Zn3PbTe4 (P-43m) | DFT (PBEsol) | formation energy -0.23 eV/atom
Ca6W2N6O (R-3), pressurized to 6 GPa | DFT (r2SCAN) | onset of strong absorption (10 per μm) 1.956 eV | reflectance at 589 nm 26.77 % | refractive index at 589 nm 2.977 | extinction coefficient at 589 nm 0.667 | refractive index at 193 nm 1.923 | extinction coefficient at 193 nm 1.449